First-principles data

Task: estimate the r2SCAN+rVV10 result for a short-circuited Mo(110)/wurtzite Al0.67Sc0.33N(0001)/Mo(110) capacitor (8 cation planes thick, ordered alloy with zigzag chains of the rarer cation, bcc Mo strained to fit the film, abrupt single-domain model, with 1/3 N added for each outermost cation at its top interface, polarized toward the top interface) (remark: not checked against measurements).
Answer: out-of-plane polarisation at the film centre normalised to the bulk value 103 %